First-principles data

Hf1 Sc2 Te4 [Cmmm] / HSE12 / electronic density of states near the Fermi level (within about 0.2 eV) 0.395 states/eV per atom
CaAuLi [Imm2], at 3 GPa / rVV10 / electronic density of states near the Fermi level (within about 0.2 eV) 0.469 states/eV per atom
Ga1 Ti1 Zn2 [P4/mmm] / SCAN / electronic density of states near the Fermi level (within about 0.2 eV) 0.343 states/eV per atom / ⟨v_F⟩ 5.673 10⁵ m/s
Nb1 Ru1 Ta2 [Fm-3m] / rMS-RPBEl / electronic density of states near the Fermi level (within about 0.2 eV) 0.638 states/eV per atom / ⟨v_F⟩ 5.003 10⁵ m/s
TiIrCuAl [F-43m] / DFT-r2SCAN / electronic density of states near the Fermi level (within about 0.2 eV) 0.779 states/eV per atom / ⟨v_F⟩ 2.977 10⁵ m/s / unscreened plasma energy averaged over polarisation directions 3.915 eV / ⟨ρλ⟩ (orientational average) 10.62 10⁻¹⁶ Ω m²
C1 Nb1 Si1 Zr1 [P-6m2], on the lattice of ZrNbAlC / DFT-r2SCAN / electronic density of states near the Fermi level (within about 0.2 eV) 0.477 states/eV per atom
Cu2 Ni1 Pt1 [I-4m2] / DFT-PBEsol / electronic density of states near the Fermi level (within about 0.2 eV) 1.145 states/eV per atom / shear modulus (VRH average) 69.70 GPa / modulus of elasticity (Hill average) 188.6 GPa / unscreened plasma energy averaged over polarisation directions 3.874 eV / Drude plasma frequency for light polarized in the basal plane 4.076 eV / c-axis unscreened plasma energy 3.435 eV
B1 In3 P4 [R3m] / AM05 / electronic density of states near the Fermi level (within about 0.2 eV) 0.033 states/eV per atom
WCu5 [R32], on the lattice of WPt5 / DFT (LDA) (remark: doubtful: the cells may be in different spin or electronic states, so their differences needn't come from the stated change) / electronic density of states near the Fermi level (within about 0.2 eV) 0.960 states/eV per atom
Si2 Ta1 [Fddd] / optPBE-vdW / electronic density of states near the Fermi level (within about 0.2 eV) 0.254 states/eV per atom
Bi1 Hf1 Ni1 [F-43m], +3% biaxial strain in the (110) plane, other dimensions held / SCAN / electronic density of states near the Fermi level (within about 0.2 eV) 0.624 states/eV per atom / ⟨v_F⟩ 4.602 10⁵ m/s
Mo1 Pt4 [I4/m], +1% biaxial strain in the (001) plane / mBEEF / electronic density of states near the Fermi level (within about 0.2 eV) 0.878 states/eV per atom / E(ε) − E(0) 3.490 meV atom⁻¹ / mean biaxial stress (tension positive) 3.916 GPa
Fe1 Sb1 V1 [P6_3/mmc] / DFT-r2SCAN / electronic density of states near the Fermi level (within about 0.2 eV) 1.210 states/eV per atom
Cd1 Ga1 Ir1 Rh1 [F-43m] / MS2 / electronic density of states near the Fermi level (within about 0.2 eV) 0.290 states/eV per atom / ⟨v_F⟩ 7.952 10⁵ m/s
In1 Pd2 Sr1 [P6_3/mmc] / r²SCAN+SOC / electronic density of states near the Fermi level (within about 0.2 eV) 0.462 states/eV per atom
Ge6 Sc1 Zr2 [P6/mmm] / AM05 / electronic density of states near the Fermi level (within about 0.2 eV) 0.565 states/eV per atom
Fe5S4 [I4/m] / DFT-r2SCAN / electronic density of states near the Fermi level (within about 0.2 eV) 0.561 states/eV per atom / degree of spin polarisation around E_F -31.89 % / max. atomic spin moment m_s 3.232 μ_B
Mo1 S4 V1 [P-6m2] / DFT-PBEsol / electronic density of states near the Fermi level (within about 0.2 eV) 0.283 states/eV per atom / degree of spin polarisation around E_F -40.16 % / max. atomic spin moment m_s 0.942 μ_B
Ca2 Ge2 Rh1 Ru1 [P-4m2] / revTPSS / electronic density of states near the Fermi level (within about 0.2 eV) 0.499 states/eV per atom
Ti6Ga2C [P4/mmm] / DFT-r2SCAN / electronic density of states near the Fermi level (within about 0.2 eV) 0.946 states/eV per atom
Ag2 Hf1 Mg1 [Fm-3m] / DFT-HSE06 / electronic density of states near the Fermi level (within about 0.2 eV) 0.388 states/eV per atom / ⟨v_F⟩ 6.790 10⁵ m/s
TiCoGe [P-62m], +1.2% biaxial strain in the (0001) plane / WC (remark: doubtful: the average over energy may be far from the value at the Fermi level itself, and can even change the other way) / electronic density of states near the Fermi level (within about 0.2 eV) 0.820 states/eV per atom
As4 B2 Ga3 N1 [R3m] / SOGGA / electronic density of states near the Fermi level (within about 0.2 eV) 0.090 states/eV per atom
Sn2GeSi [P3m1], +1.5% biaxial strain in the (11-20) plane / DFT-PBEsol / electronic density of states near the Fermi level (within about 0.2 eV) 0.276 states/eV per atom / ⟨v_F⟩ 4.754 10⁵ m/s / E(ε) − E(0) 3.486 meV atom⁻¹ / mean biaxial stress (tension positive) 1.400 GPa
Ag1 Au2 Mg2 Zn1 Zr2 [P-4m2] / HSEsol / electronic density of states near the Fermi level (within about 0.2 eV) 0.224 states/eV per atom
Au1 Mg1 Sn1 [F-43m], on the lattice of MgCuSn / r²SCAN+SOC / electronic density of states near the Fermi level (within about 0.2 eV) 0.297 states/eV per atom / ⟨v_F⟩ 10.44 10⁵ m/s
Pt2 Sc3 Zn1 [P4/mmm] / optB88-vdW (remark: doubtful) / electronic density of states near the Fermi level (within about 0.2 eV) 0.577 states/eV per atom
Hf1 S2 Te2 W1 [P3m1] / BEEF-vdW / electronic density of states near the Fermi level (within about 0.2 eV) 0.379 states/eV per atom
Au3 Ta1 [P6_3/mmc] / LAK / electronic density of states near the Fermi level (within about 0.2 eV) 0.755 states/eV per atom
Ru3 W5 [Cmmm] / DFT-PBEsol / electronic density of states near the Fermi level (within about 0.2 eV) 0.590 states/eV per atom / shear modulus (VRH average) 125.7 GPa / modulus of elasticity (Hill average) 333.4 GPa / isotropic Poisson ratio (VRH) 0.326 / longitudinal wave velocity of the polycrystalline aggregate 5.355 km/s / aggregate shear-wave velocity V_S 2.720 km/s
C4 Mo1 Si1 W2 [P3m1] / DFT-HSE06 / electronic density of states near the Fermi level (within about 0.2 eV) 0.325 states/eV per atom
Sr2 Zn1 [I4/mcm] / DFT-r2SCAN / electronic density of states near the Fermi level (within about 0.2 eV) 0.965 states/eV per atom / unscreened plasma energy averaged over polarisation directions 3.436 eV / Drude plasma frequency for light polarized in the basal plane 3.365 eV / c-axis unscreened plasma energy 3.574 eV / ⟨ρλ⟩ (orientational average) 21.56 10⁻¹⁶ Ω m² / ρ_0λ within the basal plane 21.99 10⁻¹⁶ Ω m²